Computed values

Calculations on aluminum-site calcium neighboring aluminum-site titanium (Ca_Al–Ti_Al) in w-AlN (charge +1, spin 1/2, about C1 symmetry, nucleus: Al with 4 N at 1.86 to 1.94 Å, 1.94 Å from the atom with the most spin) with DD-PBE0 on HSE06 geometries yield a quadrupole coupling eQVzz/h of ²⁷Al of 9.62 MHz and a net spin on the atom (in its Voronoi cell) of -0.001 electrons. With r²SCAN on HSE06 geometries, we obtain for aluminum-site hafnium neighboring an oxygen vacancy (Hf_Al–V_O) in corundum (Al2O3) (charge 0, spin 1/2, about C1 symmetry, nucleus: Al with 5 O at 1.88 to 2.02 Å, 2.91 Å from the atom with the most spin) a quadrupole coupling eQVzz/h of ²⁷Al of -6.39 MHz and a net spin on the atom (in its Voronoi cell) of 0.105 electrons.